| Compound | Method | Remark | Activation barrier relative to the adsorbed reactant [eV] |
|---|---|---|---|
| AlCl2* dissociation to AlCl* + Cl* at the (0001) surface of ruthenium | rev-vdW-DF2 | this method missed its lab check | 0.05 |